Calculated properties

formula & system & method & remark & result \\
\hline
otherwise H-terminated Ge(110) & reaction BCl3(g) → BCl2* + Cl* (dissociative adsorption) at two bonded surface atoms (bare Ge and bare Ge), surface cell area 1.36 nm² & transition-state theory on HSE06-D3(BJ)//r2SCAN+rVV10 & r2SCAN+rVV10 missed its lab check on barriers; a barrierless path may exist & log10(rate/s⁻¹) per free site from the gas at 1 Torr, 400 °C 4.3; log10(rate/s⁻¹) per free site from the gas at 1 Torr, 500 °C 4.0; log10 of the rate coefficient in s⁻¹ for crossing the barrier out of the adsorbed state at 300 °C 11.4; log10 of the rate coefficient in s⁻¹ for crossing the barrier out of the adsorbed state at 400 °C 11.5; log10 of the rate coefficient in s⁻¹ for crossing the barrier out of the adsorbed state at 500 °C 11.6 \\
a-SiO$_{2}$ surface, F surface density 4.1 nm⁻² & etch step (*O)2SiF2 + Cl2(g) → (*O)SiClF2 + *OCl (Cl2 breaking the Si-O back bond), Si site, starting bonds (Å): F 1.56, F 1.58, O 1.60, O 1.61, cell 1.45 nm² & transition-state theory on ωB97M-V//r2SCAN+rVV10 with a CCSD(T) cluster correction & r2SCAN+rVV10 missed its lab check on barriers; a lower path may exist; one patch of a glass that a learned potential made; one site of one small amorphous model; the surface is metastable, as it has a lower form & log10(rate/s⁻¹) per free site, from the gas at 1 Torr and 25 °C -51.4; log10(rate/s⁻¹) per free site, from the gas at 1 Torr and 250 °C -28.3; log10(rate/s⁻¹) per free site, from the gas at 1 Torr and 600 °C -15.8; log10 of the unimolecular rate constant in s⁻¹ at 25 °C, adsorbed state to transition state -47.2; log10 of the unimolecular rate constant in s⁻¹ at 250 °C, adsorbed state to transition state -21.7; log10 of the unimolecular rate constant in s⁻¹ at 600 °C, adsorbed state to transition state -8.2 \\
otherwise H-terminated Si(110) & reaction Ge2H6(g) → Ge2H5* + H* (dissociative adsorption) at two top atoms that face each other across a trough (bare Si and bare Si), surface cell area 1.25 nm² & transition-state theory on r2SCAN+rVV10 & this method missed its lab check on barriers; a barrierless path may exist & log10(rate/s⁻¹) per free site from the gas at 1 Torr, 400 °C 2.8; log10(rate/s⁻¹) per free site from the gas at 1 Torr, 600 °C 2.5; log10(rate/s⁻¹) per free site from the gas at 1 Torr, 800 °C 2.4; log10(rate/s⁻¹) per free site from the gas at 1 Torr, 1000 °C 2.3; log10 of the rate coefficient in s⁻¹ for crossing the barrier out of the adsorbed state at 400 °C 12.0; log10 of the rate coefficient in s⁻¹ for crossing the barrier out of the adsorbed state at 600 °C 12.1 \\
β-Si$_{3}$N$_{4}$(0001) surface with 6.0 F atoms and 6.0 NH groups per nm² & etch step (*N)SiF3 + COF2(g) → *N(COF) + SiF4(g) (COF2 breaking the last Si-N back bond; once the site has reacted with 2 HF), 1.50 nm² supercell & transition-state theory on HSE06-D3(BJ)//r2SCAN+rVV10 with a CCSD(T) cluster correction & r2SCAN+rVV10 missed its lab check on barriers & log10(r/s⁻¹) for barrier crossing per vacant site from the gas at 1 Torr and 25 °C -43.7; log10(r/s⁻¹) for barrier crossing per vacant site from the gas at 1 Torr and 250 °C -24.9; log10(r/s⁻¹) for barrier crossing per vacant site from the gas at 1 Torr and 600 °C -14.6; common logarithm of the rate coefficient in s⁻¹ for crossing the barrier from the adsorbed state at 25 °C -37.8; common logarithm of the rate coefficient in s⁻¹ for crossing the barrier from the adsorbed state at 250 °C -17.1; common logarithm of the rate coefficient in s⁻¹ for crossing the barrier from the adsorbed state at 600 °C -6.0 \\